Q: What does HSE06 (partly with r2SCAN force constants) + T-matrix and Boltzmann transport give for O in an interstitial position in 3C-carborundum (space group F-43m, cubic) (with 1 × 10²⁰ cm⁻³ of charge-neutral defects) (remark: the same calculation in r2SCAN missed its lab check; from a small supercell, whose images affect the defect strongly; rough, as an atom is too loosely held to be harmonic)?
A: The mean phonon-defect scattering rate from the force-constant change alone (2 THz) is 8.5 ns⁻¹, the mean phonon-defect scattering rate from the force-constant change alone (3 THz) is 120 ns⁻¹, the mean phonon-defect scattering rate from the force-constant change alone (4 THz) is 20 ns⁻¹, the mean phonon-defect scattering rate from the force-constant change alone (6 THz) is 42 ns⁻¹, the mean phonon-defect scattering rate from the force-constant change alone (8 THz) is 84 ns⁻¹ and the mean phonon-defect scattering rate from the force-constant change alone (12 THz) is 53 ns⁻¹.